PdCu2Al3 intermetallic in P4/mmm, +1.6% biaxial strain in (001), no Poisson relaxation | HSE06 | calculated band gap: 0.00 eV
Hf4Ru2NiGa intermetallic in R-3m | vdW-DF3-opt2 | calculated band gap: 0.00 eV
Y2SO6 in I-42m | rMS-RPBEl | calculated band gap: 5.58 eV
cubic Laves phase Au2Pb, -1.5% (001) biaxial strain | mBJ | calculated band gap: 0.00 eV; vs observed: unstrained Au2Pb (Fd-3m): band gap = 0 eV (a metal, no gap)